Simulation summary

Q: What does rVV10 give for a substitutional Cd impurity at the Bi site (CdBi) (site 4 of 4) in Bi$_{4}$STe$_{5}$ (space group P1, no. 1) (1 in 12)?
A: The substitution energy is 0.38 eV.

Task: estimate the BEEF-vdW result for Zr substituting for Hf in HfGe2 (space group P3212) (1 in 9) (remark: doubtful: it includes the strain energy of another functional's geometry).
Answer: substitution energy -0.29 eV

Task: estimate the PET-OMat-S (machine-learned potential) result for Ga substituting for Cd in UCdO4 (space group R-3m) (1 in 4).
Answer: substitution energy -0.62 eV

Task: estimate the DFT-r2SCAN result for a substitutional Al impurity at the Zn site (AlZn) (site 4 of 5) in Zn$_{8}$S$_{5}$Se$_{3}$ (space group Pmm2, no. 25) (1 in 16).
Answer: substitution energy 1.33 eV

Q: What does MACE-MPA-0 (machine-learned potential) give for a substitutional As impurity at the P site (AsP) in Sc$_{8}$P$_{3}$S$_{4}$O (space group R$\bar{3}$m, no. 166) (1 in 6)?
A: The substitution energy is 0.56 eV.

Task: estimate the DFT-PBEsol result for Ag substituting for Au in Pd3Au2In3 (space group P63/mcm) (1 in 8).
Answer: substitution energy 0.06 eV

Q: What does PET-OMat-S (machine-learned potential) give for In substituting for Ni in NiCo2S4 (space group I41/amd) (1 in 4)?
A: The substitution energy is 0.59 eV.

Q: What does DFT-PBEsol give for Ge substituting for Bi in LaGaSbBi (space group P21) (1 in 8) (remark: doubtful)?
A: The substitution energy is 0.37 eV.

Task: estimate the vdW-DF3-opt2 result for a substitutional Ga impurity at the Cd site (GaCd) (site 3 of 6) in Cd$_{3}$SSe$_{2}$ (space group P3m1, no. 156) (1 in 18) (remark: doubtful: it includes the strain energy of another functional's geometry).
Answer: substitution energy 0.56 eV

Task: estimate the DFT-HSE06 result for Cl substituting for Se (site 1 of 2) in Nb2MoSe2Te4 (space group P3m1) (1 in 8) (remark: doubtful: it includes the strain energy of another functional's geometry).
Answer: substitution energy 0.67 eV

Q: What does DFT-HSE06 give for a substitutional Ru impurity at the Os site (RuOs) in OsSbTe (space group P2$_{1}$/c, no. 14) (1 in 16) (remark: doubtful: it includes the strain energy of another functional's geometry)?
A: The substitution energy is -0.75 eV.

Q: What does r²SCAN+rVV10 give for a substitutional Pb impurity at the Tl site (PbTl) in Na$_{2}$AgTlF$_{6}$ (space group R3, no. 146) (1 in 4)?
A: The substitution energy is -0.78 eV.

Task: estimate the DFT-PBEsol result for a substitutional Fe impurity at the Ge site (FeGe) in kesterite-type Cu$_{2}$ZnGeTe$_{4}$ (1 in 4).
Answer: substitution energy 0.79 eV

Q: What does MS0 give for a substitutional P impurity at the S site (PS) (next to 2 Cr, 1 Ga and 1 Ti) in Ti$_{2}$Cr$_{2}$GaS$_{8}$ (space group Imm2, no. 44) (1 in 16) (remark: doubtful: it includes the strain energy of another functional's geometry)?
A: The substitution energy is 1.53 eV.

Task: estimate the DFT-HSE06 result for Ni substituting for Mn in KMnF3 (space group Pnma) (1 in 8) (remark: not the ground state).
Answer: substitution energy 1.27 eV

Task: estimate the PET-OMat-S (machine-learned potential) result for a substitutional Sc impurity at the Ti site (ScTi) in YTi$_{2}$Co$_{3}$ (space group P4/mmm, no. 123) (1 in 8).
Answer: substitution energy 0.27 eV